Computed values

Compound & Space group & Theory & Compression modulus [GPa] \\
\hline
rhombohedral In$_{3}$Ga$_{2}$P$_{2}$As$_{3}$ & R3m & SevenNet-l3i5 (machine-learned potential) & 56 \\
Li2IrReO6 & R-3 & MACE-MPA-0 (machine-learned potential) & 152 \\
orthorhombic HfSiO$_{4}$ (hafnium orthosilicate) & Pmn2$_{1}$ & GGA-PBEsol & 244 \\
Zr4CuAuSe8 & F-43m & MACE-MPA-0 (machine-learned potential) & 69 \\
cubic Cd$_{4}$Se$_{3}$S & P$\bar{4}$3m & r²SCAN & 54 \\
tetragonal Na$_{2}$TaNbO$_{6}$ & P4/mmm & MACE-MPA-0 (machine-learned potential) & 182 \\
orthorhombic Cs$_{2}$PbSnI$_{4}$Br$_{2}$ & Pmmm & SevenNet-l3i5 (machine-learned potential) & 18 \\
TaNbW2S5O3 & Cm & PET-MAD-S 1.6 (machine-learned potential) & 166 \\
monoclinic ordered W₀.₅Mo₀.₅PAs & Cm & GGA-PBEsol & 179 \\
NiSnSb2 & R3m & SevenNet-0 (machine-learned potential) & 50 \\
cubic AlIn$_{3}$As$_{4}$ & P$\bar{4}$3m & GGA-PBEsol & 60 \\
tetragonal Sn$_{3}$PbSe$_{2}$S$_{2}$ & P4/mmm & vdW-DF2 & 43 \\